{"formula": "Ru5PdSi4", "sg": "P4/mmm", "xc": "DFT-r2SCAN", "average DOS within approximately ±0.2 eV of the Fermi level [states/eV per atom]": 0.608}
{"formula": "Cl", "sg": "No. 14", "case": "under 4.5 GPa", "xc": "GW (G0W0@r2SCAN)", "calculated VBM–CBM gap [eV]": 4.22}
{"formula": "Ga₃AlN₄", "sg": "No. 160", "case": "ε_[112̄0] = -1.6%, uniaxial", "xc": "DFT-HSE06", "lowest zone-center optical phonon frequency (negative if imaginary) [cm^-1]": 106.2}
{"formula": "AlBAs₂", "sg": "No. 31", "xc": "AM05", "ΔHf [eV/atom]": -0.02}